Q: What does LAK on r²SCAN geometries give for an O atom (bonded to 3 In; 2.54 Å from the defect) at an O vacancy (charge 0; the missing O was bonded to 2 In and 1 Ga; nearest metals Ga at 1.4 Å, In at 2.0 Å, In at 2.0 Å, Ga at 3.1 Å and Zn at 3.1 Å) in underdense amorphous InGaZnO$_{4}$ of density 4.75 g/cm³ (remark: such values missed their lab check; a learned potential made the glass)?
A: The quadrupole coupling C_Q of ¹⁷O is 4.55 MHz.

Q: What does HSE06 on r²SCAN geometries give for an O atom (bonded to 2 In, 1 Ga and 1 Zn; 3.68 Å from the defect) at an O vacancy (charge 0; the missing O was bonded to 1 In and 2 Ga; nearest metals In at 1.6 Å, Ga at 1.8 Å, Ga at 2.1 Å, In at 2.9 Å and In at 3.6 Å) in a-In–Ga–Zn–O with cation ratio In:Ga:Zn = 2:3:1 (remark: such values missed their lab check; a learned potential made the glass)?
A: The quadrupole coupling C_Q of ¹⁷O is 3.38 MHz.

Q: What does LAK on r²SCAN geometries give for an O atom (bonded to 2 In and 2 Zn; 2.04 Å from the defect) at an O vacancy with one H 4.3 Å away (charge -1; as H on metal; the missing O was bonded to 2 In and 2 Zn; the metals nearest to the vacant site are In at 1.7 Å, Zn at 1.9 Å, Zn at 2.0 Å, Zn at 2.6 Å and Zn at 3.3 Å) in a-In–Ga–Zn–O with cation ratio In:Ga:Zn = 1:1:2 (remark: such values missed their lab check; a learned potential made the glass; it may ionize in a larger cell; metals trap two of the electrons, and in HSE06 such forms are almost never as stable as charge +1; includes a lasting rearrangement of the glass)?
A: The quadrupole coupling C_Q of ¹⁷O is 1.68 MHz.

Q: What does DFT-r2SCAN give for an O atom (bonded to 1 Ga and 3 Zn; 3.92 Å from the defect) at an O vacancy holding two H (charge 0; as two H on metals; the missing O was bonded to 2 Ga and 1 Zn; nearest metals Zn at 1.7 Å, Ga at 2.3 Å, Ga at 2.3 Å, Zn at 3.4 Å and Ga at 3.4 Å) in a-GaZnO (Ga:Zn = 1:2) (remark: such values missed their lab check; a learned potential made the glass)?
A: The quadrupole coupling C_Q of ¹⁷O is -2.36 MHz and the field-gradient asymmetry η is 0.88.

Q: What does HSE06 on r²SCAN geometries give for an O atom (bonded to 4 Ga; 3.13 Å from the defect) at an O vacancy holding two H (charge +2; as one H on metal and a hydroxyl; the missing O was bonded to 3 Ga; nearest metals Ga at 1.9 Å, Ga at 1.9 Å, Ga at 3.1 Å, Ga at 3.8 Å and Ga at 3.9 Å) in a-InGaO (In:Ga = 1:5) (remark: such values missed their lab check; a learned potential made the glass)?
A: The quadrupole coupling C_Q of ¹⁷O is -2.35 MHz.

Q: What does DFT-r2SCAN give for an O atom (bonded to 2 In and 2 Zn; 3.37 Å from the defect) at an O vacancy holding one H (charge -1; as H on metal; the missing O was bonded to 1 In, 1 Ga and 1 Zn; nearest metals Zn at 1.5 Å, In at 2.1 Å, Ga at 2.5 Å, Zn at 3.3 Å and Zn at 3.4 Å) in a-In–Ga–Zn–O with cation ratio In:Ga:Zn = 5:1:3 (remark: such values missed their lab check; a learned potential made the glass; it may ionize in a larger cell; metals trap two of the electrons, and in HSE06 such forms are almost never as stable as charge +1; the sign means little, as η is near 1)?
A: The quadrupole coupling C_Q of ¹⁷O is -1.74 MHz and the field-gradient asymmetry η is 0.91.

Q: What does LAK on r²SCAN geometries give for an O atom (bonded to 2 In and 2 Ga at 1.84 to 2.23 Å) in a-In–Ga–Zn–O with cation ratio In:Ga:Zn = 3:2:1 (defect-free, quenched sample 6) (remark: such values missed their lab check; a learned potential made the glass)?
A: The quadrupole coupling C_Q of ¹⁷O is 2.11 MHz.

Task: estimate the DFT-r2SCAN result for an O atom (bonded to 4 Zn; 3.72 Å from the defect) at an O vacancy holding one H (charge -1; as H on metal; the missing O was bonded to 1 Ga and 3 Zn; nearest metals Ga at 1.7 Å, Zn at 1.8 Å, Zn at 2.3 Å, Zn at 2.6 Å and Zn at 3.1 Å) in a-GaZnO (Ga:Zn = 1:5) (remark: such values missed their lab check; a learned potential made the glass; it may ionize in a larger cell; metals trap two of the electrons, and in HSE06 such forms are almost never as stable as charge +1).
Answer: quadrupole coupling C_Q of ¹⁷O 3.60 MHz and field-gradient asymmetry η 0.44